First-principles data

Crystal; Symmetry; Case; Method; Remark; Result
Ga2O3; -; vacancy-mediated N diffusion on the O sublattice, β-phase, singly positive; HSE06; this method missed its lab check; migration energy E_m parallel to [0 1 0] 2.40 eV
cubic BN; #216; Co_i diffusion, zinc-blende, net charge 0, unpaired electrons: 1; HSE06; -; E_mig for 3D diffusion 0.90 eV
SeZn; -; As_i diffusion, zinc-blende, singly positive; HSE06; this method missed its lab check; barrier to long-range migration in 3D 0.71 eV
rhombohedral Al2O3; #167; Mg_i diffusion, corundum, doubly positive; r²SCAN; -; E_mig for 3D diffusion 2.67 eV
hexagonal GaN; #186; vacancy-mediated Sn diffusion on the Ga sublattice, wurtzite, doubly negative; r²SCAN; -; "2D migration barrier in the (0 0 1) plane 2.38 eV; peak energy of the highest guest-atom jump 1.31 eV; upper bound to the energy barrier for migration in three dimensions 2.44 eV"
cubic SZn; #216; interstitial vanadium diffusion, zinc-blende, doubly positive, unpaired electrons: 3; HSE06; By the program's test, r2SCAN's top is a crossing of two electronic states, and not a smooth saddle; E_mig for 3D diffusion 1.64 eV
orthorhombic Ca2O4Zr; #55; vacancy-mediated Ca self-diffusion, ion charge: 2, path: the easiest; r²SCAN on a learned potential's paths; -; activation energy for migration 0.63 eV
cubic O3Sc2; #206; Ti_i diffusion, bixbyite, doubly positive, unpaired electrons: 2; HSE06; -; E_mig for 3D diffusion 2.06 eV